Calculated properties

Crystal & Symmetry & Method & Result & measured \\
\hline
Fe2VGe & Fm-3m & r2SCAN & maximum spin moment within an atomic sphere 1.81 μB & - \\
HfTi2AgN & P4/mmm & r2SCAN & maximum spin moment within an atomic sphere 0.33 μB & - \\
antiperovskite Ti3TlN & - & r2SCAN & maximum spin moment within an atomic sphere 0.48 μB & - \\
Rh$_2$Pt$_9$Zn & #123 & r2SCAN & maximum spin moment within an atomic sphere 0.54 μB & - \\
HgZnNiF6 & P-31c & r2SCAN+U & maximum spin moment within an atomic sphere 1.75 μB & - \\
ScFeRh$_4$Al$_2$ & #123 & r2SCAN & maximum spin moment within an atomic sphere 3.41 μB & - \\
TlSr$_4$Fe$_2$O$_9$ & #42 & r2SCAN+U & maximum spin moment within an atomic sphere 3.63 μB; average spin splitting in the highest 1 eV of occupied states 0.003 eV; mean spin splitting ⟨ΔE$_s$⟩ of the empty bands (lowest 1 eV) 0.00 eV; E(best non-AM order) − E(best AM order) 1.2 meV per magnetic atom & - \\
Cr$_2$ZnN & #160 & r2SCAN & maximum spin moment within an atomic sphere 2.17 μB & - \\
K$_4$AgZn$_3$F$_{12}$ & #229 & r2SCAN & maximum spin moment within an atomic sphere 0.54 μB & - \\
Hf$_2$Co$_2$Ga & #127 & r2SCAN & maximum spin moment within an atomic sphere 1.22 μB; average spin splitting in the highest 1 eV of occupied states 0.062 eV; mean spin splitting ⟨ΔE$_s$⟩ of the empty bands (lowest 1 eV) 0.075 eV; maximal spin polarization P of the charge current 6 %; E(best non-AM order) − E(best AM order) 4.4 meV per magnetic atom & - \\
K$_2$OsCl$_4$F$_2$ & #139 & r2SCAN+rVV10 & maximum spin moment within an atomic sphere 0.94 μB & - \\
Sc$_3$Co$_2$ & #12 & r2SCAN & maximum spin moment within an atomic sphere 1.01 μB & - \\
EuCuGa$_3$ & #107 & r2SCAN & maximum spin moment within an atomic sphere 6.76 μB & - \\
CoTe$_2$O$_5$ & #60 & r2SCAN+U & maximum spin moment within an atomic sphere 2.64 μB; E(best non-AM order) − E(best AM order) -3.8 meV per magnetic atom & - \\
triple perovskite Ba$_3$CoTa$_2$O$_9$ & - & r2SCAN+U & maximum spin moment within an atomic sphere 2.65 μB & - \\
CaMnTeO$_6$ & #163 & r2SCAN+U & maximum spin moment within an atomic sphere 2.61 μB & - \\
TiCoIrAl & #216 & r2SCAN & maximum spin moment within an atomic sphere 1.42 μB & - \\
Zr$_2$Ta$_3$Fe & #166 & r2SCAN & maximum spin moment within an atomic sphere 1.58 μB & - \\
Ti$_5$In$_4$ & #139 & r2SCAN & maximum spin moment within an atomic sphere 0.65 μB & - \\
Ba$_4$LaRu$_3$O$_{12}$ & #8 & r2SCAN & maximum spin moment within an atomic sphere 1.30 μB & - \\
La2CoPt & Amm2 & r2SCAN & maximum spin moment within an atomic sphere 1.38 μB & - \\
Y$_2$Cr$_4$Si$_3$C$_3$ & #15 & r2SCAN & maximum spin moment within an atomic sphere 1.52 μB; E(best non-AM order) − E(best AM order) -74 meV per magnetic atom & - \\
spinel Lu$_2$MnS$_4$ & - & r2SCAN & maximum spin moment within an atomic sphere 4.28 μB & - \\
orthorhombic RhF$_6$ & - & r2SCAN+rVV10 & maximum spin moment within an atomic sphere 1.31 μB; E(best non-AM order) − E(best AM order) -5.1 meV per magnetic atom & - \\
La$_2$FeCo$_3$ & #63 & r2SCAN & maximum spin moment within an atomic sphere 2.88 μB; E(best non-AM order) − E(best AM order) -126 meV per magnetic atom & - \\
La2Mn2Si2N & C2/m & r2SCAN & maximum spin moment within an atomic sphere 3.02 μB & - \\
Pd$_2$MnAl & #123 & r2SCAN & maximum spin moment within an atomic sphere 4.18 μB & Pd2MnAl (cubic, Pm-3m): ordered moment 4.4 μB (for Mn, 4.2 K) \\
Ti6Pd5Cu & Immm & r2SCAN & maximum spin moment within an atomic sphere 0.65 μB; E(best non-AM order) − E(best AM order) -18 meV per magnetic atom & - \\
Sc$_2$ZrIn$_3$ & #123 & r2SCAN & maximum spin moment within an atomic sphere 0.41 μB & - \\
BiFeOTe$_2$ & #1 & r2SCAN & maximum spin moment within an atomic sphere 3.14 μB & - \\
Sr$_2$TaMoO$_6$ & #87 & r2SCAN+U & maximum spin moment within an atomic sphere 1.66 μB & - \\
Rb2LiCu3F12 & R-3m & r2SCAN & maximum spin moment within an atomic sphere 1.17 μB & - \\